Crystal  System  Theory  Remark  Result
MoCl adsorbed on Si-terminated hexagonal MoSi2(10-11)  -  rev-vdW-DF2  -  net Bader charge on the adsorbate -0.10 e; work function change on adsorption (one adsorbate per 1.07 nm²) 0.19 eV; highest harmonic wavenumber of the adsorbate 399 cm-1
Mo(PF₃)₄* on Mo(110)  -  rev-vdW-DF2  -  net Bader charge on the adsorbate -1.26 e; work function change on adsorption (one adsorbate per 1.75 nm²) 0.56 eV; highest harmonic wavenumber of the adsorbate 840 cm-1
Ru(EtCp)2 adsorbed on TiN(111), with a full layer of O in the places of the next N  coverage 0.68 per nm², intact  r2SCAN+rVV10  an idealized termination; a bond of the surface opens  net Bader charge on the adsorbate 0.32 e; work function change on adsorption -2.65 eV
atomic F adsorbed on GaN(0001), with H on three in four of the top Ga atoms  surface coverage 0.95 /nm²  r2SCAN+rVV10  a self-trapped state could be lower; the gap nearly closes, so it's sensitive to the cell and method; the slab has an unscreened polarization field; at best metastable, as a reacted form is lower in r2SCAN+rVV10  net Bader charge on the adsorbate -0.75 e; vacuum level shift on adsorption 0.54 eV; magnitude of the adsorbate's Hirshfeld spin moment 0.00 μB
RuCp2 adsorbed on Ru(0001) precovered with 1.9 (Cp) per nm²  1.59 nm² of surface per periodic cell  rev-vdW-DF2  -  net Bader charge on the adsorbate -0.01 e; work function change on adsorption -0.13 eV; highest harmonic wavenumber of the adsorbate 3152 cm-1
AlHI adsorbate on the Al/Rh-terminated RhAl(110) facet  -  rev-vdW-DF2  a bond is so stretched that an adsorbate may be little more than its pieces  net Bader charge on the adsorbate 0.79 e; work function change on adsorption (one adsorbate per 1.01 nm²) 0.09 eV; highest harmonic wavenumber of the adsorbate 1748 cm-1
hexafluoroacetylacetone (enol) adsorbed on amorphous SiO2 with 2.1 OSiMe3 and 2.1 OH per nm²  undissociated, 0.69 molecules/nm²  r2SCAN+rVV10  one small patch, and a learned potential made the glass; the surface is metastable, as it has a lower form  net Bader charge on the adsorbate -0.05 e; vacuum level shift on adsorption 0.11 eV
atomic F on bare a-HfO₂  surface coverage 0.84 /nm²  r2SCAN+rVV10  one small patch, and a learned potential made the glass  net Bader charge on the adsorbate -0.72 e; vacuum level shift on adsorption 0.34 eV; magnitude of the adsorbate's Hirshfeld spin moment 0.00 μB
2,2,6,6-tetramethyl-3,5-heptanedione (enol) adsorbed on Si0.5Ge0.5(100)-(2×1), with one H on each dimer atom  undissociated, 0.41 molecules/nm²  r2SCAN+rVV10  one random arrangement of the alloy; at best metastable, as a reacted form is lower in r2SCAN+rVV10  net Bader charge on the adsorbate -0.02 e; vacuum level shift on adsorption -0.19 eV
Al(hfac) adsorbed on Cu(111)  hfac: hexafluoroacetylacetonate  rev-vdW-DF2  -  net Bader charge on the adsorbate 0.71 e; work function change on adsorption (one adsorbate per 1.41 nm²) -0.20 eV; highest harmonic wavenumber of the adsorbate 3163 cm-1
CH₃C(O)CHCHCHC* on Rh(211)  -  rev-vdW-DF2  -  net Bader charge on the adsorbate -0.69 e; work function change on adsorption (one adsorbate per 1.07 nm²) -0.50 eV; highest harmonic wavenumber of the adsorbate 3043 cm-1
CH on Ir(111) with 9.7 preadsorbed F atoms per nm²  1.03 nm² of surface per periodic cell  rev-vdW-DF2  -  net Bader charge on the adsorbate -0.21 e; work function change on adsorption -0.22 eV; highest harmonic wavenumber of the adsorbate 2993 cm-1
clean IrO₂(110) with adsorbed HCl  undissociated, 0.83 molecules/nm²  r2SCAN+rVV10  the search probably missed a loosely bound state; distant slab atoms move, so it may depend on the cell's size; the thin slab distorts; at best metastable, as a reacted form is lower in r2SCAN+rVV10; a bond of the surface opens  net Bader charge on the adsorbate -0.01 e; work function change on adsorption 0.61 eV
N,N'-diisopropyl-N'',N''-dimethylguanidine adsorbed on hydroxylated α-Al2O3(0001), with 15.3 bridging OH per nm²  coverage 0.73 per nm², intact  r2SCAN+rVV10  -  net Bader charge on the adsorbate 0.02 e; vacuum level shift on adsorption 0.03 eV
CH₂ adsorbed on the CH₃-precovered Al-terminated RuAl(100) surface (7.4 CH₃/nm²)  1.07 nm² of surface per periodic cell  rev-vdW-DF2  -  net Bader charge on the adsorbate -1.22 e; work function change on adsorption -0.03 eV; highest harmonic wavenumber of the adsorbate 3094 cm-1
CCN adsorbed on Si-terminated PtSi(011) (axes b < a < c)  -  rev-vdW-DF2  -  net Bader charge on the adsorbate -1.88 e; work function change on adsorption (one adsorbate per 1.58 nm²) 0.46 eV; highest harmonic wavenumber of the adsorbate 1782 cm-1
BCl3 adsorbed on bare β-Mo2N(001)  coverage 0.69 per nm², intact  r2SCAN+rVV10  the surface is metastable, as it has a lower form; at best metastable, as a reacted form is lower in r2SCAN+rVV10  net Bader charge on the adsorbate -0.84 e; work function change on adsorption 0.15 eV
Al(iPr-amd)I adsorbed on Al/Co-terminated CoAl(110)  iPr-amd: N,N'-diisopropylacetamidinate  rev-vdW-DF2  a bond is so stretched that an adsorbate may be little more than its pieces; some starts fell apart, so it may be short-lived  net Bader charge on the adsorbate 0.60 e; work function change on adsorption (one adsorbate per 1.6 nm²) -1.13 eV; highest harmonic wavenumber of the adsorbate 3088 cm-1
Ta(NMe2)5 adsorbed on bare C54-TiSi2(001)  coverage 0.64 per nm², intact  r2SCAN+rVV10  the thin slab distorts; the surface is metastable, as it has a lower form; at best metastable, as a reacted form is lower in r2SCAN+rVV10  net Bader charge on the adsorbate -0.15 e; work function change on adsorption -0.91 eV
N₂ on hydroxylated bixbyite Y₂O₃(111) with 3.1 bridging OH per nm²  undissociated, 0.52 molecules/nm²  r2SCAN+rVV10  -  net Bader charge on the adsorbate -0.03 e; vacuum level shift on adsorption -0.02 eV
trifluoroacetylacetone (enol) adsorbed on bare NiSi(010), in the setting Pnma, whose b is the shortest axis  undissociated, 0.89 molecules/nm²  r2SCAN+rVV10  the thin slab distorts; the surface is metastable, as it has a lower form  net Bader charge on the adsorbate -1.73 e; work function change on adsorption -0.37 eV
InMe3 adsorbed on Si(100)-(2×1), with one Cl on each dimer atom  undissociated, 0.85 molecules/nm²  r2SCAN+rVV10  at best metastable, as a reacted form is lower in r2SCAN+rVV10  net Bader charge on the adsorbate 0.00 e; vacuum level shift on adsorption 0.13 eV